First-principles data

According to RPBE-D3//r²SCAN+rVV10, HfCp(NMe2)3 adsorbed on bare α-quartz SiO2(0001), closed by siloxane bridges (coverage 0.70 per nm², intact) (remark: not checked against measurements) has an adsorption energy (negative if bound) of -0.68 eV.